Compound	Space group	Theory	Theoretical band gap E_g [eV]
niobium cobalt silicide (NbCo3Si2)	#123	TM	0.00
HfZrTiSiO8	#82	HSE06	4.80